compound, space group, case, method, remark, result
"monolayer CdCl2 on monolayer GaSe (parallel, AbbA CaB stacking)", -, "registry given bottom first, anions in caps, strained to a shared lattice constant a", HSE06 on r2SCAN+rVV10 geometries, not checked against measurements, "VBM energy at 0.21 of the way from Γ to K, with the vacuum level above the slab set to zero -6.225 eV; contribution of layer 1 from the bottom to the valence band maximum 97 %; contribution of layer 2 from the bottom to the valence band maximum 3 %; Γ-point CB edge position vs. top vacuum level -3.574 eV; fraction of the CBM probability density in layer 1 from the bottom 58 %; fraction of the CBM probability density in layer 2 from the bottom 42 %"
GaN, P63mc, "ordered alloy with Si on 1 of 8 Ga sites, wurtzite structure, neutral Ga7SiN8 cell of symmetry P3m1, in tension along [0001], other stresses relaxed", r²SCAN, -, lateral strain ε_lat parallel to [2-1-10] at 12.5% axial extension -2.0 %; lateral strain ε_lat parallel to [2-1-10] at 13.1% axial extension -2.0 %; lateral strain ε_lat parallel to [2-1-10] at 13.8% axial extension -2.1 %; lateral strain ε_lat parallel to [2-1-10] at 15% axial extension -2.0 %
HCOOH(ads) → CHOH(ads) + O(ads) on Ru(0001) with 0.6 nm⁻² of preadsorbed para-cymene, -, "1.59 nm² cell, cymene: p-cymene", harmonic transition-state theory on optB88-vdW//rev-vdW-DF2, the same calculation in rev-vdW-DF2 missed its lab check on clean surfaces' barriers; an adsorbed state may be short-lived, log10 of the backward rate constant in site⁻¹ s⁻¹ at 300 °C and unit coverages 3.5
aqueous cleavage of the Si-O bond of Si(CH=CH2)(CH3)2-OSiH3 (a cluster model of a silylated oxide or low-k film) by H3PO4, -, "3 more waters included explicitly, 1 mol dm⁻³ etchant, proceeds directly with no adduct", ωB97M-V/SMD//B3LYP-D4, this method missed its lab check, "Gibbs free energy of the reactant complex relative to the separated reactants at 25 °C 27.2 kJ mol⁻¹; ΔG_TS vs. isolated reactants (Si–O formation + Si–O scission + 3 H transfers, T = 25 °C) 96.6 kJ mol⁻¹; G(product complex) − G(separated reactants) at 25 °C 17.3 kJ mol⁻¹"
two-dimensional MoS2 monolayer, -, "one impact of a neutral 25 eV Kr atom, perpendicular impact on a slab at 0 K, lateral offsets of 1.44 and 1.89 Å from two uppermost S atoms, depth positive below the highest host atom and negative above", r2SCAN molecular dynamics, "one trajectory, not a mean", depth of the incident particle at 1.3 fs -3.55 angstrom; depth of the incident particle at 9.8 fs -2.90 angstrom; depth of the incident particle at 18.5 fs -2.25 angstrom; depth of the incident particle at 27.4 fs -1.61 angstrom; depth of the incident particle at 37.6 fs -0.97 angstrom; depth of the incident particle at 54.3 fs -0.28 angstrom
2H-WS2, P63/mmc, "N on S's site, net spin 1 μB at charge 0 and 0 μB at charge -1", DD-r2SCAN, "depends on the cell's size; such barriers missed their lab check, and real ones can be far lower", "Marcus-theory energy barrier to hole capture, initial charge -1 0.78 eV"
ScAl, Pm-3m, "vacancy-mediated Na diffusion, substituting for Al, as a complex with a vacant Al site", PBEsol on r2SCAN geometries, not checked against measurements, impurity–vacancy binding energy (positive if attractive) -0.04 eV
BPSG dielectric containing three boron and two phosphorus atoms per 14 silicon atoms (represented by Si28B6P4O75), -, "reaction B-O + H2S → B-SH + H-O of one molecule with one B-O bond, for one 1.37 Å B–O bond chosen for a low-energy transition state, attacked B bonded to 3 O, leaving O bonded to 1 B and 1 Si with a bond angle of 127°", r2SCAN+rVV10, this method missed its lab check on reaction energies; the glass is a bond-switching model, "reaction energy ΔE referenced to the isolated molecule and the bare glass, negative if favorable 0.35 eV"
Ga2O3 with an amorphous structure, -, "O atom (bonded to 3 Ga; 3.76 Å from the defect) at an O vacancy (charge +2; the missing O was bonded to 3 Ga; nearest metals Ga at 1.7 Å, Ga at 2.1 Å, Ga at 2.8 Å, Ga at 3.1 Å and Ga at 3.6 Å)", LAK on r2SCAN geometries, such values missed their lab check; a learned potential made the glass; includes a lasting rearrangement of the glass, ¹⁷O quadrupolar coupling constant C_Q 4.78 MHz
"Ge(100)-(2×1), with one H on each dimer atom, after adsorbing 2.3 HF per nm²", -, "reaction HF(g) → HF(surface, split or whole), 1.28 nm² cell", r2SCAN+rVV10, "this method missed its lab check on metals; a rebuilt layer, which a real surface needn't reach", "avg. reaction energy, zero to current coverage -0.52 eV; interval-averaged reaction energy (coverage from 1.6/nm² to the current coverage) -0.46 eV"
otherwise clean Si(111)-2×2 with adatoms, -, "band of the bend of GeH bonded to three Si (mixed with the bend of SiH bonded to four Si; 2 modes per cell) at the reacting site before the step H* + H* → H2(g) (at an adatom and the nearest rest atom (Si-H and Ge-H)), A_cell = 1.5 nm²", rev-vdW-DF2, not checked against measurements, I_IR per cell (E ⊥ surface) 0.0 km/mol
amorphous InGaZnO4 with 6.9 OH per nm², -, "band of the bend of OH bonded to Ga and Hf (the higher in wavenumber of 2 such; one mode per cell) at the reacting site after the step O-HfCl3* + H2O → O-HfCl2(OH)* + HCl (earlier: HfCl4 binds at O-H and loses Cl as HCl), 1.2 nm² cell", rev-vdW-DF2, "such values missed their lab check in r2SCAN+rVV10; one small patch, and a learned potential made the glass; other bonds also changed, which the equation doesn't show; the product may have lower forms", harmonic wavenumber 954 1/cm
zinc-blende GaAs, F-43m, "B on Ga's site next to interstitial H, charge -1, C3v symmetry, local vibrational mode: the highest of 4, mainly a stretch of B-H", r²SCAN, -, fraction of the mode's kinetic energy localized on the defect's H atom 0.92; fraction of the mode's kinetic energy localized on the defect's B atom 0.08; angle of the mode eigenvector to a ⟨111⟩ axis at the defect's hydrogen atom 0 °
α-cristobalite SiO2(101) with 4.9 single silanols per nm², -, "reaction O-Sn(tBu)(NMe2)2* + H2O → O-Sn(tBu)(NMe2)(OH)* + HNMe2 (co-reactant's ligand exchange; following O-H* + Sn(tBu)(NMe2)3 → O-Sn(tBu)(NMe2)2* + HNMe2; the grafted Sn is bonded to one O of the surface), 1.63 nm² cell", HSE06-D3(BJ)//r2SCAN+rVV10, r2SCAN+rVV10 missed its lab check on barriers, "intrinsic activation energy (adsorbed state to transition state) 0.37 eV; transition state energy E_TS referenced to the non-interacting reactants -0.33 eV; E(TS) − E(adsorbed products) 0.25 eV; overall barrier E_b (biggest climb from any state to a downstream state, up to and including desorption) 0.67 eV"
the third intermediate in the aqueous cleavage of the Y-O bond of YCl2(H2O)-OY(OH)2(H2O) (a cluster model of Y2O3) by H3PO4, -, "3 further explicit waters, etchant at 1 mol/L, a path on which the metal first binds the new group; at this point: with the bond whole and a new group other than water on the metal", ωB97M-V/SMD//B3LYP-D4, -, Wiberg bond order (WBO) of the yttrium–oxygen bond to the leaving group 0.22; IAO atomic charge at the Y centre 1.19 e; IAO charge on the leaving O -0.66 e
rhombohedral perovskite lanthanum aluminate, -, "Cu atom occupying an Al lattice site, net magnetization 1 μB (q = -1), 0 μB (q = -2)", DD-r2SCAN, -, (-/2-) CTL above the VBM 5.01 eV; (-/2-) CTL below the CBM 1.23 eV